DFT results

TaCoPtAl (F-43m, no. 216) by r2SCAN -> volume 14.7 Å³/atom